formula  symmetry  system  method  remark  result  measured
diamond cubic Si  Fd-3m  -  DFT-LDA  -  K$_0$ 97 GPa  bulk modulus = 100 GPa (single crystal, 298 K, from single-crystal elastic constants)
Pb$_2$SnS$_2$Se(11-20) slab  P3m1  8.5 Å film  DFT (PBE)  -  computed minimum direct band gap 1.216 eV  -
MgPb  -  (100)-cut slab, about 11 Å thick (on the ordered crystal's own axes), with In for the outermost Mg  WC  -  workfunction 3.74 eV  -
rock-salt TiN  Fm-3m  oxygen atom occupying a nitrogen lattice site (O$_{\mathrm{N}}$), 1 in 16  r2SCAN meta-GGA  -  average DOS within approximately ±0.4 eV of the Fermi level 0.396 states/eV per atom  -
Cu$_2$ZnSnS$_4$  I-4  antimony atom occupying a tin lattice site (Sb$_{\mathrm{Sn}}$), 1 in 4  DFT (PBEsol)  -  ΔE$_{sub}$ 1.23 eV  -
SnGe$_2$Te$_3$  Cm  -  DFT (PBE)  doubtful: it includes the strain energy of another functional's geometry  heat of formation -0.13 eV atom⁻¹  -
B3As2Sb  P3m1  (11-20) surface, 3.5 Å film  HSEsol  -  computed minimum direct band gap 2.193 eV  -
edgarbaileyite (Hg$_6$Si$_2$O$_7$)  -  -  HSEsol  -  computed minimum direct band gap 2.522 eV  -
NiAg3Cu4  Cm  -  EAM (force field)  -  average volume per atom 14.1 Å^3/atom  -
In$_2$AlP$_2$As(010) slab  Cm  10.3 Å film  DFT-LDA  -  ionization potential 5.41 eV  -
rock-salt HfN  Fm-3m  -  DFT (PBEsol)  -  heat of formation -1.98 eV atom⁻¹  formation enthalpy = -373.6 kJ/mol (cubic, 298 K)
NbSnS4  P2/m  sheet, 1 layer  PBE+D3(BJ)  -  energy of cleavage 0.42 J m-2  -
CoNiCu(110) slab  I4mm  3.5 Å film  DFT (PBE)  -  net magnetic moment μ 0.81 μB/atom  -
HgZn7S6Te2  P3m1  neutral Te-on-S antisite (site 2 of 6), 48-atom cell  DFT (PBEsol)  -  mean radial displacement of the defect's first coordination shell (positive outward) 0.213 Å; greatest distance moved by any host atom 0.216 Å  -
ordered Ge$_{0.125}$Si$_{0.875}$  R3m  gallium atom occupying a germanium lattice site (Ga$_{\mathrm{Ge}}$), 1 in 4  DFT-LDA  doubtful  average bond length at the dopant site (4 nearest neighbors) 2.361 Å  -
HfSe$_2$  P6$_3$/mmc  two-dimensional (2D) nanosheet, 4 layers  PBE+D3(BJ)  -  energy of cleavage 0.44 J m-2  -